Simulation summary

GLLB-SC gives In2Si2O7 (No. 227) (+2% biaxial strain in the (001) plane) a calculated E_g^dir of 4.227 eV.

PBEsol predicts that the scandium tungsten oxide Sc6WO12 (No. 148) (-2.4% biaxial strain in the (0001) plane) has a calculated E_g^dir of 3.308 eV.

BEEF-vdW gives Cs2SrClI3 (Immm) (on the lattice of Cs2CaClI3) a calculated E_g^dir of 4.053 eV.

PBEsol gives ordered Mg0.75Cd0.25TiN2 (No. 1) a calculated E_g^dir of 2.533 eV.

HSE06+D3 predicts that C18H4F4N4S4 (No. 2) has a calculated E_g^dir of 2.300 eV and a hole conductivity effective mass (directional harmonic mean) of 3.039 m₀.

r²SCAN+D3(BJ) gives SiCl3 (No. 148) a calculated E_g^dir of 5.722 eV.

HSE06 gives ZnSiO3 (No. 72) (+1% uniaxial strain along [001]) a calculated E_g^dir of 5.548 eV.

LDA predicts that okayamalite (Ca2B2SiO7) (+2% uniaxial strain along [100]) has a calculated E_g^dir of 5.846 eV.